Within DFT (PBEsol), TaNbAsP (Imm2) (remark: doubtful: it includes the strain energy of another functional's geometry) is found to have a formation enthalpy of -0.83 eV per atom. A (110) film of TiH2 (about 8 Å thick, with Lu for the outermost Ti) was studied in DFT (PBE), where its calculated electronic band gap equals 0.00 eV. A Ga substitutional (Ga_Si) (site 2 of 4) in elemental silicon (#217) (1 out of 46) was studied in DFT-LDA, where its M_tot per cell equals 1 Bohr magnetons and its max. atomic spin moment ms equals 0.065 Bohr magnetons. Within PET-MAD-S 1.6 (machine-learned potential), YLuB4C4 (P4/m) is found to have a transverse sound velocity vt of the polycrystalline aggregate of 4.158 km/s and a θD from elastic constants of 636.7 K. ordered Hf0.5Ti0.5O2 (#11) was studied in DFT (PBE), where its minimum interatomic distance equals 1.749 Å. A neutral vacancy on the Si sublattice (V_Si) (6-fold site) in NbReSi (#157) (supercell size: 27 atoms, reference: pure elements) was studied in DFT (PBEsol), where its ΔEf equals 1.70 eV. CoGeNiSi (#11) was studied in SevenNet-l3i5 (machine-learned potential), where its lowest zone-centre optic mode frequency (negative when imaginary) equals 112.8 cm⁻¹. Within DFT (PBE), Co3GeSi2Ti3 (#174) is found to have an average volume per atom of 13.2 Å³ per atom. Within DFT (PBEsol), the (0001) surface of corundum-type In2O3 (R-3c) (9.7 Å film) is found to have a calculated electronic band gap of 1.41 eV. When bulk In2O3 (corundum type, R-3c) is measured, the band gap is 3.0 eV (approximate). The (100) face of indium metal (#139) (d_slab = 8.4 Å) was studied in rev-vdW-DF2, where its WF equals 3.94 eV. Experiment gives In (I4/mmm) a work function of 4.1 eV (approximate). Al substituting for Ge (Al_Ge) (next to 3 S) in ordered GeS0.5Se0.5 (#31) (1 out of 16) was studied in rev-vdW-DF2, where its cell length a equals 3.778 Å, its b equals 10.78 Å, its cell length c equals 4.374 Å, its mean distance between the dopant and its 3 nearest neighbours equals 2.300 Å and its relative change in volume per atom equals -0.284 %. ordered Hf0.5Zr0.5N (#59) was studied in PET-OMAD-S (machine-learned potential), where its average volume per atom equals 11.5 Å³ per atom.